Computed values

At the PBE+D3(BJ) level, Sn5CdO6 (Pmm2) shows a crystal density of 6.484 g cm⁻³, a nearest-neighbor distance averaged over all atoms of 2.195 Å, a lattice parameter a of 3.855 Å, a lattice constant b of 11.40 Å, a lattice parameter c of 4.671 Å and an avg. NN distance at the Cd site (4 neighbors) of 2.303 Å.

At the DFT (PBEsol) level, Os4Hg3Si3 (C2/m) shows a crystal density of 14.10 g cm⁻³, a nearest-neighbor distance averaged over all atoms of 2.527 Å, a lattice parameter a of 13.90 Å, a lattice constant b of 2.892 Å, a lattice parameter c of 9.044 Å and a lattice parameter β (conventional cell) of 110.4 degrees.

At the DFT (PBEsol) level, BiPb2NbO6 (Amm2) shows a crystal density of 8.040 g cm⁻³, a nearest-neighbor distance averaged over all atoms of 2.063 Å, a lattice parameter a of 8.020 Å, a lattice constant b of 6.329 Å, a lattice parameter c of 6.610 Å and an avg. NN distance at the Bi site (6 neighbors) of 2.326 Å.

At the DFT (PBEsol) level, Hg2PbS2Se (I-4m2) shows a crystal density of 7.030 g cm⁻³, a nearest-neighbor distance averaged over all atoms of 2.626 Å, a lattice parameter a of 4.357 Å, a lattice parameter c of 18.70 Å and an avg. NN distance at the Pb site (4 neighbors) of 2.819 Å.

At the rev-vdW-DF2 level, SnO (P63mc) shows a crystal density of 5.554 g cm⁻³, a nearest-neighbor distance averaged over all atoms of 2.220 Å, a lattice parameter a of 4.119 Å, a lattice parameter c of 5.482 Å and a min. NN distance for Sn of 2.220 Å. In the lab, SnO (tetragonal, P4/nmm) shows a density of 6.45 g/cm³ (298 K).

At the rev-vdW-DF2 level, GeGaSbS4 (R3m) shows a crystal density of 4.345 g cm⁻³, a nearest-neighbor distance averaged over all atoms of 2.537 Å, a lattice parameter a of 3.723 Å, a lattice parameter c of 37.48 Å and an avg. NN distance at the Ga site (6 neighbors) of 2.544 Å.

At the DFT (r2SCAN) level, Y3Al4N7 (C2/m) shows a crystal density of 4.913 g cm⁻³, a nearest-neighbor distance averaged over all atoms of 2.058 Å, a lattice parameter a of 14.83 Å, a lattice constant b of 3.083 Å, a lattice parameter c of 7.652 Å and a lattice parameter β (conventional cell) of 114.1 degrees.

At the DFT (PBE) level, PdCo3 (Pm-3m) shows a crystal density of 9.693 g cm⁻³, a nearest-neighbor distance averaged over all atoms of 2.579 Å, a lattice parameter a of 3.647 Å and an avg. NN distance at the Pd site (12 neighbors) of 2.579 Å.

According to DFT (PBEsol), Mg2HgSeTe2 (P3m1) has a crystal density of 5.137 g cm⁻³, a nearest-neighbor distance averaged over all atoms of 2.712 Å, a lattice parameter a of 4.470 Å, a lattice parameter c of 10.90 Å and an avg. NN distance at the Mg site (4 neighbors) of 2.729 Å.

According to DFT (PBE), Hg4ZnSe5 (I-4m2) has a crystal density of 7.166 g cm⁻³, a nearest-neighbor distance averaged over all atoms of 2.652 Å, a lattice parameter a of 4.344 Å, a lattice parameter c of 31.02 Å and an avg. NN distance at the Se site (4 neighbors) of 2.671 Å.

According to DFT (PBE), Ni2CoPd (P4/mmm) has a crystal density of 9.682 g cm⁻³, a nearest-neighbor distance averaged over all atoms of 2.503 Å, a lattice parameter a of 2.611 Å, a lattice parameter c of 7.114 Å and an avg. NN distance at the Ni site (13 neighbors) of 2.634 Å.

At the r²SCAN+rVV10 level, MoCl6 (Im-3m) shows a crystal density of 2.161 g cm⁻³, a nearest-neighbor distance averaged over all atoms of 2.291 Å, a lattice parameter a of 7.799 Å and an average first-shell bond length around the Cl site of 2.291 Å.

At the DFT (PBEsol) level, Ca2Cd3As3 (P4mm) shows a crystal density of 6.025 g cm⁻³, a nearest-neighbor distance averaged over all atoms of 2.906 Å, a lattice parameter a of 4.189 Å, a lattice parameter c of 10.08 Å and an avg. NN distance at the Cd site (12 neighbors) of 3.163 Å.

According to DFT (PBEsol), Co2HfPt2 (I4/mmm) has a crystal density of 15.02 g cm⁻³, a nearest-neighbor distance averaged over all atoms of 2.544 Å, a lattice parameter a of 3.422 Å, a lattice parameter c of 12.97 Å and an avg. NN distance at the Pt site (5 neighbors) of 2.582 Å.

According to DFT (PBE), CdSnSSe (P4/mmm) has a crystal density of 5.847 g cm⁻³, a nearest-neighbor distance averaged over all atoms of 2.858 Å, a lattice parameter a of 4.123 Å, a lattice parameter c of 5.715 Å and an avg. NN distance at the Cd site (6 neighbors) of 2.896 Å.

According to DFT (PBE), V7WCN5 (Amm2) has a crystal density of 7.387 g cm⁻³, a nearest-neighbor distance averaged over all atoms of 2.021 Å, a lattice parameter a of 5.870 Å, a lattice constant b of 5.830 Å, a lattice parameter c of 8.177 Å and an average first-shell bond length around the V site of 2.053 Å.

According to DFT (r2SCAN), In4GaBSb6 (Cm) has a crystal density of 5.671 g cm⁻³, a nearest-neighbor distance averaged over all atoms of 2.635 Å, a lattice parameter a of 19.59 Å, a lattice constant b of 4.416 Å, a lattice parameter c of 8.828 Å and a lattice parameter β (conventional cell) of 103.1 degrees.

According to PBE+D3(BJ), Ga4TeSe3 (P-3m1) (P-3m1 atomic arrangement with 0% mixed pairs) has a crystal density of 5.151 g cm⁻³, a nearest-neighbor distance averaged over all atoms of 2.492 Å, a lattice parameter a of 3.856 Å and a lattice parameter c of 32.22 Å.

At the DFT (PBEsol) level, CeBrCl2 (Pm) shows a crystal density of 4.578 g cm⁻³, a nearest-neighbor distance averaged over all atoms of 2.909 Å, a lattice parameter a of 7.482 Å, a lattice constant b of 4.245 Å, a lattice parameter c of 7.578 Å and a lattice parameter β (conventional cell) of 118.7 degrees.

At the rev-vdW-DF2 level, MgGeSn2O6 (R3) shows a crystal density of 5.748 g cm⁻³, a nearest-neighbor distance averaged over all atoms of 2.085 Å, a lattice parameter a of 5.435 Å, a lattice parameter c of 14.58 Å and an avg. NN distance at the Sn site (6 neighbors) of 2.108 Å.

At the DFT (PBE) level, MgZnSe2 (P3m1) (P3m1 atomic arrangement with 38% mixed pairs) shows a crystal density of 4.081 g cm⁻³, a nearest-neighbor distance averaged over all atoms of 2.513 Å, a lattice parameter a of 4.139 Å and a lattice parameter c of 27.16 Å.

At the DFT-LDA level, VC (P63/mmc) (started as NiAs type) shows a crystal density of 5.848 g cm⁻³, a nearest-neighbor distance averaged over all atoms of 2.078 Å, a lattice parameter a of 2.857 Å, a lattice parameter c of 5.059 Å and a min. NN distance for V of 2.078 Å. In experiments on VC (Fm-3m), the density is 5.77 g/cm³ (specific gravity).

At the DFT (PBE) level, TaNb3P4 (P1) (P1 atomic arrangement with 50% mixed pairs) shows a crystal density of 7.596 g cm⁻³, a nearest-neighbor distance averaged over all atoms of 2.537 Å, a lattice parameter a of 6.183 Å, a lattice constant b of 6.682 Å and a lattice parameter c of 7.471 Å.

According to DFT (PBE), Rb3K3Ag2O2 (P4mm) has a crystal density of 3.038 g cm⁻³, a nearest-neighbor distance averaged over all atoms of 2.959 Å, a lattice parameter a of 5.543 Å and a lattice parameter c of 11.05 Å.